Simulation summary

Formula	System	Method	Remark	Bond length O-Ru [Å]	Height above the adsorbate-free surface's top heavy atom [Å]
bare Ir(111) slab	O atom (in O3Ru; bonded to Ru) of the adsorbed product of the step RuO4 → RuO3* + O*, coverage 0.98 × 10¹⁴ cm⁻²	r2SCAN+rVV10	the product may have lower forms	1.67	3.5